First-principles data

r²SCAN run on intermetallic LaNb7Cr16 (#215) finished: shear modulus = 51 GPa, Young's modulus = 119 GPa